First-principles data

rubidium potassium fluoride (RbK4F5) (C2/m), (010) slab, 7.6-Å-thick slab / DFT (LDA) / ionisation energy: 5.81 eV
magnesium beryllium cadmium telluride (MgBeCd2Te4) (Cm), (010) slab, 11.0-Å-thick slab / DFT-HSE06 / ionisation energy: 5.85 eV
nickel vanadium oxide (NiVO4) (C2/m), (001) slab, 6.0-Å-thick slab / DFT-HSE06 / ionisation energy: 8.29 eV
LiInS2 (Pna21), (100) surface, 13.8 Å film / r²SCAN+D3(BJ)-ATM / ionisation energy: 6.16 eV
Cu2GeSe2Te (Imm2), (010) surface, 11.9 Å film / DFT-HSE06 (remark: doubtful: this k-mesh is coarse for a metal) / ionisation energy: 5.00 eV
SnGe2 (Imma), (100) surface, 8.4 Å film, hydrogen-capped / DFT-r2SCAN / ionisation energy: 4.54 eV
Rb2PdCl3I (110) surface (Amm2), 6.2-Å-thick slab / DFT-PBEsol / ionisation energy: 5.27 eV
BiSF, oxygen at the sulfur position in a sheet, 14.3% O substitution / MS0 (remark: doubtful) / ionisation energy: 7.17 eV
Sr3SeTe2 (010) surface (Immm), 13.0-Å-thick slab / HSEsol / ionisation energy: 4.93 eV
francium potassium chloride (FrKCl2) (R-3m), (11-20) slab, 9.3-Å-thick slab / HLE16 / ionisation energy: 6.81 eV
MgZn3O4 (I4/mmm), (100) surface, 8.5 Å film / DFT-r2SCAN / ionisation energy: 4.95 eV
In2SnBr2I2 (110) surface (C2/m), 12.4-Å-thick slab / optB86b-vdW / ionisation energy: 5.65 eV
barium tin fluoride (Ba4SnF10) (I4/m), (101) slab, 10.3-Å-thick slab / vdW-DF-cx / ionisation energy: 4.79 eV
GdSeO3Cl (Pnma), (010) surface, 10.5 Å film / DFT-HSE06 / ionisation energy: 8.12 eV
germanium ditelluride, film with its surfaces parallel to the (001) planes, approx. thickness 12 Å, S instead of the outermost Te / BEEF-vdW / ionisation energy: 5.35 eV
NaBH3 (110) surface (P-1), 11.2-Å-thick slab / HISS / ionisation energy: 6.20 eV
Y4N2Te3 (C2/m), (010) surface, 4.0 Å film / DFT-PBEsol / ionisation energy: 5.40 eV
potassium plutonium chloride (K2PuCl6) (C2/m), (001) slab, 12.0-Å-thick slab / HISS (remark: doubtful: the cells may differ in a second way, such as a distortion that only some of them made, so their differences needn't come from the stated change) / ionisation energy: 8.68 eV
CaOBr, chlorine at the bromine position in a sheet, on 1 of 8 sublattice sites / r²SCAN+rVV10 (remark: doubtful) / ionisation energy: 7.72 eV
Cd2SnSiAs4 (100) surface (I-4), 6.0-Å-thick slab / DFT-PBEsol / ionisation energy: 4.71 eV
Ba2PoMnO6 (110) surface (Fm-3m), 5.8-Å-thick slab / r²SCAN+rVV10 (remark: not the ground state) / ionisation energy: 4.76 eV
zinc tungstate (010) surface (P2_1/c), 11.7-Å-thick slab / HISS / ionisation energy: 9.18 eV
ScBr2I (C2/m), two-dimensional crystal, layer count 1 / rVV10 / ionisation energy: 6.78 eV
InGaAl3P5 (Imm2), (010) surface, 7.8 Å film / SCAN+rVV10 / ionisation energy: 5.72 eV
SrAu2SnS4 (I222), (010) surface, 7.6 Å film / DFT-r2SCAN / ionisation energy: 5.97 eV
yttrium scandium antimonide (YScSb2), film with its surfaces parallel to the (001) planes, approx. thickness: 8 Å, orientation: {110} (parent cubic basis), substitution: As for outermost Sb / DFT-r2SCAN / ionisation energy: 3.81 eV
ZrSe2Br2 (P-1), sheet, 1 layer / r²SCAN+D3(BJ) / ionisation energy: 6.13 eV
indium gallium phosphide (In4GaP5) (I-4), (100) slab, 9.1-Å-thick slab / DFT-HSE06 / ionisation energy: 4.85 eV
CaSn2S5 (P-1), (010) surface, 12.8 Å film / vdW-DF / ionisation energy: 5.98 eV
iridium bismuth sulfide (IrBiS) (Pca2_1), (100) slab, 12.3-Å-thick slab / rVV10 / ionisation energy: 4.73 eV
Ga4BP5 (11-20) surface (R3m), 5.6-Å-thick slab / DFT-PBEsol / ionisation energy: 5.07 eV
Ca-Cu-Bi compound CaCuBi, film with its surfaces parallel to the (110) planes, approx. thickness 9 Å, Sr instead of the outermost Ca / DFT (LDA) / ionisation energy: 2.42 eV